gas-phase dissociative electron attachment e⁻ + iPrNH2 → iPr⁻ + NH2, parent molecule: isopropylamine by CCSD(T)//ωB97X-D3(BJ) (remark: not checked against measurements) -> 0 K thermochemical threshold energy 3.83 eV
reaction ScFCl₂(g) + e⁻ → ScCl₂(g) + F⁻(g) by ωB97M-V//ωB97X-D3(BJ) (remark: not checked against measurements; unsure, as CCSD(T) disagrees) -> 0 K thermochemical threshold energy 3.34 eV
gas-phase dissociative electron attachment e⁻ + SnH(OMe)2 → SnH(OMe)⁻ + OCH3 by PBE0-D3(BJ)//ωB97X-D3(BJ) (remark: not checked against measurements) -> 0 K thermochemical threshold energy 0.72 eV
dissociative attachment process e + AlHBr → H + AlBr⁻ in the gas phase by ωB97M-V//ωB97X-D3(BJ) (remark: not checked against measurements) -> 0 K thermochemical threshold energy 1.22 eV
gas-phase dissociative ionization e⁻ + Ru(acac)(cod) → Ru(acac)⁺ + cod + 2 e⁻, acac: acetylacetonato, cod: 1,5-cyclooctadiene by PBE0-D3(BJ)//ωB97X-D3(BJ) (remark: not checked against measurements) -> 0 K thermochemical threshold energy 10.35 eV
gas-phase dissociative electron attachment e⁻ + BH2(OSiMe3) → BH(OSiMe3)⁻ (rearranged) + H by r2SCAN-D4//ωB97X-D3(BJ) (remark: not checked against measurements) -> 0 K thermochemical threshold energy 2.93 eV
gas-phase ion-pair formation e⁻ + AsH(iPr) → As(iPr)⁺ + H⁻ + e⁻ by CCSD(T)//ωB97X-D3(BJ) (remark: not checked against measurements) -> 0 K thermochemical threshold energy 10.19 eV
the gas-phase dissociative ionization e⁻ + Nb(NtBu)Br3 → Nb(NtBu)Br2⁺ + Br + 2 e⁻ by PBE0-D3(BJ)//ωB97X-D3(BJ) (remark: not checked against measurements) -> 0 K thermochemical threshold energy 11.37 eV
reaction MoHCl(g) + e⁻ → MoCl(g) + H⁻(g) by ωB97M-V//ωB97X-D3(BJ) (remark: not checked against measurements) -> 0 K thermochemical threshold energy 1.71 eV
the gas-phase dissociative electron attachment e⁻ + GaH2Me → GaHMe⁻ + H by ωB97M-V//ωB97X-D3(BJ) (remark: not checked against measurements) -> 0 K thermochemical threshold energy 2.38 eV
gas-phase dissociative electron attachment e⁻ + Ta(iPr)Cl4 → Ta(iPr)Cl3⁻ + Cl by B2GP-PLYP-D3(BJ)//ωB97X-D3(BJ) (remark: not checked against measurements) -> 0 K thermochemical threshold energy 2.66 eV
dissociative attachment process e + GaH(NH₂)₂ → H + Ga(NH₂)₂⁻ in the gas phase by CCSD(T)//ωB97X-D3(BJ) (remark: not checked against measurements) -> 0 K thermochemical threshold energy 2.09 eV
the gas-phase dissociative ionization e⁻ + AuMe(CO) → Au(CO) + CH3⁺ + 2 e⁻ by B2GP-PLYP-D3(BJ)//ωB97X-D3(BJ) (remark: not checked against measurements) -> 0 K thermochemical threshold energy 13.26 eV
gas-phase dissociative electron attachment e⁻ + HfMeCl → HfCl + CH3⁻ by r2SCAN-D4//ωB97X-D3(BJ) (remark: not checked against measurements) -> 0 K thermochemical threshold energy 3.22 eV
gas-phase DEA channel IrH(PF₃) + e⁻ → IrH⁻ + PF₃ by r2SCAN-D4//ωB97X-D3(BJ) (remark: not checked against measurements; includes a large, rough spin-orbit shift) -> 0 K thermochemical threshold energy 1.21 eV
gas-phase dissociative ionization e⁻ + AlH2(nBu) → AlH(nBu)⁺ + H + 2 e⁻ by B2GP-PLYP-D3(BJ)//ωB97X-D3(BJ) (remark: not checked against measurements) -> 0 K thermochemical threshold energy 9.46 eV
gas-phase dissociative ionization e⁻ + GeHMeCl2 → GeHCl2⁺ + CH3 + 2 e⁻ by PBE0-D3(BJ)//ωB97X-D3(BJ) (remark: not checked against measurements) -> 0 K thermochemical threshold energy 11.50 eV
gas-phase ion-pair formation e⁻ + Mo(iPrCp)H → Mo(iPrCp)⁺ (rearranged) + H⁻ + e⁻ by B2GP-PLYP-D3(BJ)//ωB97X-D3(BJ) (remark: not checked against measurements; a ground state's spin is unsure) -> 0 K thermochemical threshold energy 8.05 eV
gas-phase dissociative electron attachment e⁻ + BH2(OSiMe3) → BH(OSiMe3) + H⁻ by CCSD(T)//ωB97X-D3(BJ) (remark: not checked against measurements) -> 0 K thermochemical threshold energy 3.63 eV
gas-phase dissociative ionization e⁻ + InH2(OMe) → InH2 + OCH3⁺ (rearranged) + 2 e⁻ by B2GP-PLYP-D3(BJ)//ωB97X-D3(BJ) (remark: not checked against measurements) -> 0 K thermochemical threshold energy 10.55 eV
the gas-phase dissociative electron attachment e⁻ + Al(CF3)2 → Al(CF3)⁻ + CF3 by r2SCAN-D4//ωB97X-D3(BJ) (remark: not checked against measurements) -> 0 K thermochemical threshold energy 0.88 eV
the gas-phase dissociative ionization e⁻ + InH2(NH2) → InH2⁺ + NH2 + 2 e⁻ by ωB97M-V//ωB97X-D3(BJ) (remark: not checked against measurements) -> 0 K thermochemical threshold energy 9.96 eV
dissociative attachment process e + GeH₂(CO) → H + GeH(CO)⁻ in the gas phase by CCSD(T)//ωB97X-D3(BJ) (remark: not checked against measurements) -> 0 K thermochemical threshold energy 1.36 eV
the gas-phase dissociative electron attachment e⁻ + In(OiPr) → In⁻ + OiPr by ωB97M-V//ωB97X-D3(BJ) (remark: not checked against measurements; an atom's spin-orbit lowering may be too small) -> 0 K thermochemical threshold energy 3.20 eV